Simulation summary

Crystal; Space group; Method; Mean atomic volume [Å3/atom]
Y3Pd2Sn7; R-3m; MACE-MPA-0 (machine-learned potential); 25.1
Cu5Sn; R32; PET-OMat-S (machine-learned potential); 13.6